Task: estimate the LAK on r²SCAN geometries result for a Zn atom (bonded to 4 O; 2.68 Å from the defect) at an O vacancy holding two H (charge 0; as two H on metals; the missing O was bonded to 4 Zn; nearest metals Zn at 1.7 Å, Zn at 2.0 Å, Zn at 2.5 Å, Zn at 3.1 Å and Zn at 3.4 Å) in a-In-Zn-O (cation ratio In:Zn = 1:3) (remark: such values missed their lab check; a learned potential made the glass; includes a lasting rearrangement of the glass).
Answer: quadrupole coupling C_Q of ⁶⁷Zn -20.2 MHz

Task: estimate the r²SCAN on rescaled RPBE geometries result for an interstitial B atom (B_i) in nickel (Ni) (Fm-3m) (ferromagnetic host, most favorable position, boron adjacent to 6 nickel atoms, supplied by B2H6 giving off H2) (remark: the same calculation in RPBE missed its lab check on heats of solution; this functional tends to overestimate metals' moments).
Answer: solution energy (without zero-point energy) 0.68 eV and solution energy (with zero-point energy from RPBE) 0.35 eV

Task: estimate the r²SCAN with semicore states result for an O atom (bonded to 2 Ga and 2 Zn at 1.87 to 2.31 Å) in amorphous In-Ga-Zn oxide (In:Ga:Zn = 2:1:1) (defect-free, quenched sample 8) (remark: such values missed their lab check; a learned potential made the glass).
Answer: quadrupole coupling C_Q of ¹⁷O -3.05 MHz

Task: estimate the r²SCAN+rVV10 result for Ba-substituted polar orthorhombic Hf0.5Zr0.5O2 with Ba on 6.25% of cation sites and 3.12% of the O sites vacant to compensate it (biaxially strained (0%) (111) film, single Hf15Zr15Ba2O62 SQS, coherent polarization reversal, O-crossing path through Pbcm (cation planes traversed)) (remark: not checked against measurements).
Answer: switching barrier 125.7 meV per formula unit, energy of the reversed state relative to the start, with the dopants left in place 0.0 meV per formula unit, spontaneous polarization (half the charge switched along c) 60.0 μC/cm² and spontaneous polarization (normal to the film) 34.8 μC/cm²

Q: What does HSE06 on r²SCAN geometries give for an O atom (bonded to 1 In and 2 Ga; 3.25 Å from the defect) at an O vacancy holding two H (charge +2; as one H on metal and a hydroxyl; the missing O was bonded to 2 Ga and 1 Zn; nearest metals Ga at 1.7 Å, Zn at 2.1 Å, Ga at 2.9 Å, Ga at 3.1 Å and Zn at 3.3 Å) in amorphous mixed oxide of indium, gallium and zinc in the atomic proportions 1:2:1 (remark: such values missed their lab check; a learned potential made the glass; includes a lasting rearrangement of the glass)?
A: The quadrupole coupling C_Q of ¹⁷O is 5.17 MHz.

Q: What does r2SCAN give for interstitial Cu near the a-HfO2/a-In3GaZn2O8 interface (0.5 Å deep in a-In3GaZn2O8 from interface 2, coordination 4 O + 1 Zn (q = +3), 2 O + 1 Zn (q = +1)) (remark: one site in one model; includes a wider rearrangement of the stack; not converged with the cell's size)?
A: The effective correlation energy U (charge +2) is 1.21 eV.

Task: estimate the harmonic transition-state theory on r²SCAN+rVV10//rev-vdW-DF2 result for the surface step Rh(acac)(CO)2* → Rh(acac)(CO)* + CO* on B-precovered Rh(211) (11.2 B/nm²) (1.78 nm² cell, acac: acetylacetonate) (remark: the same calculation in rev-vdW-DF2 missed its lab check on clean surfaces' barriers; the surface itself rearranges; the slab's lower magnetic state isn't used; may be too fast, as any rise to the separated fragments isn't counted).
Answer: log10 of the forward rate constant in s⁻¹ (200 °C) 11.4, log10 of the forward rate constant in s⁻¹ (300 °C) 11.7, log10 of the forward rate constant in s⁻¹ (400 °C) 11.9 and log10 of the reaction probability per collision from the gas (300 °C) 0.0

Q: What does r²SCAN+rVV10 give for the reaction Ga-O + H2O → Ga-OH + H-O of one molecule with one Ga-O bond in InGaZnO4 in non-crystalline form (at one 1.91 Å bond chosen for a low-energy saddle point, where the Ga under attack has 5 O neighbours and the leaving O has 2 Ga and 1 In, its other bonds lying at 104° and 105° to this one) (remark: a learned potential made the glass; other bonds change too; a higher saddle may lie on the way)?
A: The zero-point correction to the transition-state energy (relative to the free gas and the empty glass) is 0.09 eV.

Q: What does rev-vdW-DF2//r²SCAN+rVV10 give for the reaction F* + H* → HF (ligand's removal by adsorbed hydrogen; following HF → F* + H*) on clean (111) surface of Al (1.10 nm² surface cell) (remark: not checked against measurements)?
A: The reaction energy (to the separated products) is 1.21 eV, the reaction energy (to the adsorbed products, before desorption) is 1.06 eV and the desorption energy of the gaseous product is 0.15 eV.

Q: What does r²SCAN ΔSCF on r²SCAN+rVV10 geometries give for a C atom (in C4H13HfO4; bonded to 3 H and O; C-O 1.40 Å; one of 3 alike) of reacted Hf(OMe)4 (turned into C4H13HfO4 (with H from the slab, on O)) on a-SiO2 carrying 2.1 trimethylsilyloxy groups and 2.1 OH per square nanometre (θ = 0.69 nm⁻²) (remark: not checked against measurements; one small patch, and a learned potential made the glass; the surface is metastable, as it has a lower form; other products may be lower)?
A: The core-level C 1s binding-energy shift (relative to C bonded to 3 H and O in gaseous Hf(OMe)4) is -1.34 eV, the initial-state part of the C 1s shift (relative to C bonded to 3 H and O in gaseous Hf(OMe)4) is -0.34 eV and the final-state (screening) part of the C 1s shift (relative to C bonded to 3 H and O in gaseous Hf(OMe)4) is -1.00 eV.

Q: What does PBEsol give for HfO2 with the monoclinic P21/c structure and dual cation substitution by Si (6.25%) and Sn (6.25%) (zero stress, one Hf28Si2Sn2O64 special quasirandom structure (SQS)) (remark: not checked against measurements)?
A: The shortest edge of the pseudocubic cell is 5.072 Å, the middle edge of the pseudocubic cell is 5.103 Å and the longest edge of the pseudocubic cell is 5.323 Å.

Task: estimate the r²SCAN on HSE06 geometries result for W on Hf's site next to Zr on Hf's site in monoclinic HfO2 (P21/c) (charge 0, spin 1, about C1 symmetry, nucleus: Zr with 7 O at 2.04 to 2.27 Å, part of the defect, 3.91 Å from the atom with the most spin).
Answer: net spin on the atom (in its Voronoi cell) 0.019 electrons

Task: estimate the DD-PBE0 on HSE06 geometries result for Zn on Ga's site next to a vacancy of As in zinc-blende GaAs (F-43m) (charge +1, spin 1/2, about Cs symmetry, nucleus: Ga with 3 As at 2.40 to 2.41 Å, 4.24 Å from the atom with the most spin, mean of 2 alike) (remark: this charge is never the stable one).
Answer: net spin on the atom (in its Voronoi cell) 0.100 electrons

Q: What does DD-RSH-CAM give for a Si atom occupying a Te lattice site (Si_Te) in ordered Mg0.75Cd0.25Te (P-43m) (alloy with an ordered atomic arrangement)?
A: The emission width at 300 K (hole capture at charge -1) is 0.39 eV.

Task: estimate the r²SCAN+rVV10 result for the short-circuited TiN(111)/Pca2_1-HfO2(001)/TiN(111) heterostructure with each electrode terminated by its Ti plane (8 cation planes thick, rock-salt TiN strained to fit the film, abrupt single-domain model, polarization counted from cubic fluorite, with 1 O removed for each outermost cation at its top interface, at the bottom electrode) (remark: this method missed its lab check; electrons in the film probably pin an interface's barrier; includes any change in the interface's bonding).
Answer: change in the electron barrier on polarization switching (pointing away from the electrode minus toward it) -0.26 eV

Q: What does PBEsol give for Co substituting for Ni at the Σ5 (210)[001] symmetric tilt grain boundary in fluorite NiSi2 (one solute atom per 1.30 nm²) (remark: not checked against measurements)?
A: The segregation energy from a substitutional site in bulk NiSi2 (negative if bound) (most stable site) is 0.08 eV.

Task: estimate the RPBE//rev-vdW-DF2 result for the reaction Co(Me-amd)2* → Co(CH3NC(CH3)NCH2)(Me-amd)* + H* on Co/Si-terminated CoSi(100) precovered with 3.8 I per nm² (1.56 nm² cell, Me-amd: N,N'-dimethylacetamidinate) (remark: the barrier may be far too high, as the path may not begin at the reactant's lowest pose; the search may have missed a lower arrangement of the layer; the clean surface was searched harder than the layer; it binds differently on the clean surface).
Answer: energy of the transition state less that on the clean surface, both relative to the gas 2.31 eV

Q: What does r2SCAN give for vacancy-assisted Re migration in niobium trialuminide (NbAl3) (I4/mmm) (Re substituting for Al together with an Al vacancy as the initial state, whose lowest-energy solute-vacancy complex places Re on an Nb site) (remark: not checked against measurements; the host rearranges differently round the pair and the lone vacancy)?
A: The solute-vacancy binding energy (positive if they attract) is 0.97 eV.

Q: What does r²SCAN on r²SCAN+rVV10 geometries give for 2H-stacked MoSe2 (P63/mmc) in which iron substitutes for 4.17% of the molybdenum atoms (impurity density 6.7×10²⁰ cm⁻³) (bulk layered host, neutral dopants in periodic supercell geometry, lattice held at undoped r2SCAN+rVV10 values, site sym. mm2, w/o SOC) (remark: not checked against measurements; another form is close in energy, and other methods may prefer it)?
A: The mean energy of the minority-spin Fe d level in the conduction band (above the valence band edge) is 1.54 eV, the bottom of the minority-spin Fe d level in the conduction band (above the valence band edge) is 1.40 eV, the top of the minority-spin Fe d level in the conduction band (above the valence band edge) is 1.66 eV, the filling of the minority-spin Fe d level in the conduction band is 0.0 % and the share on Fe of the minority-spin Fe d level in the conduction band is 49 %.

Task: estimate the HSE06 result for interstitial C near the a-HfO2/a-InGaZn4O7 interface (1.1 Å into the amorphous InGaZn4O7 from interface 2, bonded to 3 O at charge +4, bonded to 1 In + 2 O at charge 0) (remark: one site in one model; the defect moves or rebonds away from this site).
Answer: net spin moment (charge state +1) 1 μB, length of the C atom's shortest bond, to O (charge state +1) 1.182 Å, intrinsic atomic orbital (IAO) charge of the C atom (charge state +1) -0.07 e and largest Hirshfeld spin of one atom, on C (charge state +1) 0.38 μB

Task: estimate the r2SCAN result for a pair made of Pt at a substitutional site and Sb at a substitutional site (Pt_Si–Sb_Si) in diamond cubic silicon (net charge -1 e) (remark: such values missed their lab check; the ground state's spin is unsure; one k-point can split like atoms by about 0.3 eV; the frozen core may make Si's shifts 10 to 20% too large).
Answer: initial-state Si 2p binding-energy shift from the perfect crystal (one atom 4.0 Å from the defect's centre, the higher in value of 2 sorts there) -0.17 eV, initial-state Si 2p binding-energy shift from the perfect crystal (mean over 2 atoms 4.1 Å from the defect's centre) -0.41 eV, initial-state Si 2p binding-energy shift from the perfect crystal (one atom 4.9 Å from the defect's centre, the lower in value of 2 sorts there) -0.56 eV and initial-state Si 2p binding-energy shift from the perfect crystal (mean over 2 atoms 4.9 Å from the defect's centre, the higher in value of 2 sorts there) -0.46 eV

Q: What does DD-PBE0 on HSE06 geometries give for a pair made of a Sc atom occupying an Al lattice site and a N vacancy (Sc_Al–V_N) in w-aluminum nitride (charge +2, spin 1/2, about Cs symmetry, nucleus: N with 4 Al at 1.82 to 1.91 Å, 4.71 Å from the atom with the most spin, mean of 2 alike)?
A: The isotropic ¹⁴N hyperfine coupling a is 3.84 MHz, the axial ¹⁴N hyperfine coupling b (A∥ = a + 2b) is 1.31 MHz, the quadrupole coupling eQVzz/h of ¹⁴N is 0.29 MHz and the net spin on the atom (in its Voronoi cell) is 0.025 electrons.

Q: What does r²SCAN on HSE06 geometries give for Al on Zr's site next to Al on Zr's site in monoclinic ZrO2 (P21/c) (charge -1, spin 1/2, about C1 symmetry, nucleus: Zr with 7 O at 2.03 to 2.33 Å, 2.22 Å from the atom with the most spin) (remark: this charge is never the stable one; the isotropic part lacks core polarization; in a test radical the isotropic part was over 25% off the all-electron value)?
A: The axial ⁹¹Zr hyperfine coupling b (A∥ = a + 2b) is -1.52 MHz.

Q: What does r²SCAN+rVV10 on rescaled rev-vdW-DF2 geometries give for surfaceward diffusion of Cl at C49-TiSi2(021) (Si termination) (axes a < c < b, 1.2 Cl atoms/nm², from its most stable site 2.37 to 4.73 Å deep to that up to 2.37 Å deep) (remark: not checked against measurements; the real surface would probably be partly covered by its own adatoms; metastable, as a structure with a displaced host atom lies over 1 eV lower; the saddle leads to a state with a displaced host atom; not the effective barrier, as the route passes a lower minimum that would trap the atom)?
A: The energy of the saddle point relative to the starting site (without zero-point energy) is 0.77 eV.

Q: What does LAK on r²SCAN geometries give for an In atom (bonded to 5 O; 3.91 Å from the defect) at interstitial H (charge -1; as H on metal; nearest metals In at 2.0 Å, In at 2.1 Å, In at 2.4 Å, In at 2.8 Å and In at 3.3 Å) in am-In2O3 (remark: such values missed their lab check, which had only other elements; a learned potential made the glass; usually not the lowest form at this charge)?
A: The quadrupole coupling C_Q of ¹¹⁵In is -303 MHz.

Q: What does RPBE at r²SCAN's lattice give for a pair made of a Li atom occupying a Mg lattice site and an interstitial H atom (Li_Mg–H_i) in rock-salt magnesium oxide (charge 0, Cs symmetry, local vibrational mode: the 2nd highest of 2, a bend or wag of H across its bond to O)?
A: The harmonic wavenumber is 1265 cm-1.

Task: estimate the r2SCAN result for Cl trapped at a vacancy of W in ditungsten carbide (W2C) (P-31m) (Cl coordinated by 3 W and 5 C, host C displaced from the lattice sites) (remark: rough, from a coarse k-mesh).
Answer: relaxation volume 3.6 Å³

Q: What does r²SCAN ΔSCF on r²SCAN+rVV10 geometries give for an I atom (in H2ISi; bonded to Si, and to In of the surface) of reacted SiH2I2 (split into H2ISi (on In and P) and I (on In)) on bare (110) face of InP (θ = 0.68 nm⁻²) (remark: not checked against measurements; other products may be lower)?
A: The core-level I 3d5/2 binding-energy shift (relative to I bonded to Si in gaseous SiH2I2) is -1.15 eV, the initial-state part of the I 3d5/2 shift (relative to I bonded to Si in gaseous SiH2I2) is 0.72 eV and the final-state (screening) part of the I 3d5/2 shift (relative to I bonded to Si in gaseous SiH2I2) is -1.87 eV.

Q: What does r²SCAN on HSE06 geometries give for a pair made of a Si atom occupying an Y lattice site and an O vacancy (Si_Y–V_O) in cubic yttria (Ia-3) (charge +2, spin 1/2, on the Y site with 6 O at a mean 2.28 Å, about C1 symmetry, nucleus: O with 1 Si at 1.68 Å and 3 Y at 2.51 to 2.80 Å, 4.21 Å from the atom with the most spin) (remark: in a test radical the isotropic part was over 25% off the all-electron value)?
A: The isotropic ¹⁷O hyperfine coupling a is -12.1 MHz and the axial ¹⁷O hyperfine coupling b (A∥ = a + 2b) is -2.01 MHz.

Task: estimate the HSE06 on r²SCAN geometries result for In2O3 (Ia-3) with Bi on 3.12% of the In sites (9.5×10²⁰ cm⁻³) (periodic array of neutral dopants, site beside 6 O, at the undoped r2SCAN lattice, site symmetry -3, no spin-orbit coupling) (remark: not checked against measurements; another form is close in energy, and other methods may prefer it; one dopant per cell can't show mixed charge states).
Answer: number of free carriers per dopant in the host's bands 0.00

Q: What does rev-vdW-DF2 give for a vertically stacked bilayer of SnSSe over PtSe2 (SnSSe ordered S-Sn-Se from below) in AbC BcA stacking (stacking sequence read from the bottom up, capital letters denote anions, lattice-matched by strain) (remark: not checked against measurements)?
A: The valence band maximum relative to the vacuum above is -5.572 eV and the conduction band minimum relative to the vacuum above is -5.298 eV.

Task: estimate the rev-vdW-DF2 result for the reaction IrF* → Ir* + F* on Ir(111) precovered with 23.3 B per nm² (1.03 nm² cell) (remark: this method missed its lab check on clean surfaces' barriers; the surface itself rearranges; the search may have missed a lower arrangement of the layer).
Answer: activation barrier from the adsorbed reactant 0.92 eV, reverse activation barrier from the separately adsorbed products 1.96 eV and energy of the transition state less that on the clean surface, both relative to the gas -1.72 eV